DFT results

DFT-HSE06 run on Ca6Sn2O [P-3m1] finished: theoretical E_g (direct) = 0.440 eV, hole effective mass (harmonic mean over directions) = 0.180 m0
WC run on SrPt4P6 [C2/c], As substituting for P (site 3 of 3), 1 in 24 (remark: doubtful: it includes the strain energy of another functional's geometry) finished: substitution energy E_sub = 0.56 eV